Calculated properties

compound  symmetry  method  rigidity modulus [GPa]  tensile modulus [GPa]  observed
Ho3Al11  Immm  GGA-PBE  33.7  88  -
GdHfN2  #166  r²SCAN  152.7  371  -
shortite Na2Ca2(CO3)3  -  r²SCAN  36  92  -
Gd3Ta2N6  #139  r²SCAN  92  237  -
SrTiGeO5  C2/c  r²SCAN  50  132  -
Hf3Zr  R3m  r²SCAN  48  126  -
WNiB2  #62  r²SCAN  169.2  433  -
Y3Ni2  #12  r²SCAN  24  64  -
IrSn2  Fm-3m  r²SCAN  34  95  -
cubic Cs2NaAlF6  #225  GGA-PBE  14.4  38  -
BaBe4O5  #63  r²SCAN  100  243  -
TiNi  #157  r²SCAN  40  110  TiNi (austenite, Pm-3m): Young's modulus = 83 GPa (approximate value); TiNi (phase not stated): shear modulus = 27 GPa (parent (austenite) phase)
CePt3Al2  P6/mmm  GGA-PBE  77.4  197  -
Ho2Ir5B2  #166  GGA-PBE  97  254  -
V5C4P  #187  GGA-PBE  144  365  -
FeGeO3(OH)  #6  r2SCAN+U  115  284  -